According to r2SCAN meta-GGA, NbMnB2 (Pnma, #62) has a slope of ln(magnetic moment) vs. ln(volume) of 2.78 and a bulk modulus of 254 GPa.
At the r²SCAN+rVV10 shifted to the HSE06 gap level, C2H5N3S2 (P2_1, #4) shows a static refractive index n(0) of 1.97, a high-frequency dielectric constant of 3.89, an index of refraction at 589 nm of 2.06, a birefringence in the long-wavelength limit of 0.446, a Δn(589 nm) of 0.547 and a V_d of 13.
At the r²SCAN+U shifted to the HSE06 gap level, Rb3NiO3 (C2/m, #12) shows a static refractive index n(0) of 1.81, a high-frequency dielectric constant of 3.28, an index of refraction at 589 nm of 1.89, a birefringence in the long-wavelength limit of 0.143, a Δn(589 nm) of 0.193 and a V_d of 12.
At the r²SCAN+rVV10 level, Cu3MoTe4 (P-43m, #215) shows a heat of formation of -0.11 eV/atom.